## α-cristobalite SiO2(101) at a hydroxyl coverage of 4.9 nm⁻² (one OH per silanol Si), reaction O-Zr(C5H5)(NMe2)2* + NH2 → O-Zr(C5H5)(NMe2)(NMeCH2)* + NH3 (hydrogen abstraction by a radical; following O-H* + ZrCp(NMe2)3 → O-Zr(C5H5)(NMe2)2* + HNMe2; the grafted Zr is bonded to one O of the surface), computational cell spanning 1.63 nm^2
transition-state theory on HSE06-D3(BJ)//r2SCAN+rVV10 results
remark: not checked against measurements; depends by tenths of an eV on whether the radical is hydrogen-bonded; depends on whether the radical takes a hydrogen bond
log10 of the barrier-crossing rate in s⁻¹ per vacant site from the gas phase at 100 °C and 1 Torr: 4.6
log10 of the barrier-crossing rate in s⁻¹ per vacant site from the gas phase at 200 °C and 1 Torr: 4.3
log10 of the barrier-crossing rate in s⁻¹ per vacant site from the gas phase at 300 °C and 1 Torr: 4.2
log10 of the barrier-crossing rate in s⁻¹ per vacant site from the gas phase at 400 °C and 1 Torr: 4.1
decadic logarithm of the unimolecular rate constant (s⁻¹) for reaction of the adsorbed complex at 100 °C: 11.7
decadic logarithm of the unimolecular rate constant (s⁻¹) for reaction of the adsorbed complex at 200 °C: 11.8

## low-density amorphous structure of InGaZnO4 at 5.53 grams per cubic centimetre, Ga atom (bonded to 4 O; 1.80 Å from the defect) at an O vacancy (charge +2; the missing O was bonded to 1 In, 1 Ga and 1 Zn; nearest metals Ga at 1.8 Å, Zn at 1.8 Å, In at 2.2 Å, Zn at 2.8 Å and Zn at 3.3 Å)
r2SCAN results
remark: not checked against measurements; a learned potential made the glass; without the cell's charged background, about 0.2 eV higher per unit of positive charge; with the core hole its sign may differ
initial-state contribution to the Ga 1s binding energy shift from the average over Ga atoms in the defect-free film: -0.59 eV
defect-induced initial-state shift in the Ga 1s binding energy of the same atom: -0.14 eV

## zinc blende GeSi (F-43m), Li_i, each chemical potential set to the energy per atom of the pure element
r2SCAN with HSE06 band edges results
remark: a lower state may be missing; not checked against measurements
formation energy ΔEf with the Fermi level at the center of the bandgap: 0.08 eV
stable charge state q at midgap EF: 1 e

## one N atom replacing one O atom in amorphous In-Ga-Zn oxide (In:Ga:Zn atomic ratio 2:2:1), four-coordinate oxygen site, bonds of 2.12, 2.19 and 2.25 Å to In and 2.13 Å to Zn before the defect is introduced
HSE06 (relaxed in HSE06) results
remark: a learned potential made the glass; not checked against measurements, and a related check on crystals missed; one site in one model
effective two-electron correlation energy (U_eff): -0.63 eV